First-principles data

Formula; Case; Theory; Remark; C_Q(¹⁷O) [MHz]; EFG asymmetry parameter η
InGaZnO4 (amorphous, quench rate = 270 K/ps); "O atom (bonded to 2 In and 1 Ga; 3.42 Å from the defect) at an O vacancy (charge 0; the missing O was bonded to 1 In, 1 Ga and 1 Zn; nearest metals Ga at 1.6 Å, In at 2.4 Å, Zn at 2.5 Å, Zn at 2.8 Å and In at 3.0 Å)"; r2SCAN meta-GGA; "such values missed their lab check; a learned potential made the glass; it may ionize in a larger cell"; 5.44; 0.55